When Ba2AuSb in Fm-3m is calculated with DFT-HSE06, the E_form is -1.04 eV per atom.